Simulation summary

AuInCl4 (space group C2/m)
functional: PBE+D3(BJ)
shortest center-to-vertex distance in the Au coordination polyhedron: 2.668 Å
longest Au bond length in the first coordination shell: 2.668 Å

CoAuSe4 (space group P21/c, No. 14)
functional: DFT (PBE)
shortest center-to-vertex distance in the Au coordination polyhedron: 2.596 Å
longest Au bond length in the first coordination shell: 2.983 Å

Au2PdIn3Sn6 (space group Cm, No. 8)
functional: DFT (PBEsol)
shortest center-to-vertex distance in the Au coordination polyhedron: 2.809 Å
longest Au bond length in the first coordination shell: 2.944 Å

AuIn4 (space group C2/m)
functional: DFT (PBEsol)
shortest center-to-vertex distance in the Au coordination polyhedron: 2.801 Å
longest Au bond length in the first coordination shell: 2.805 Å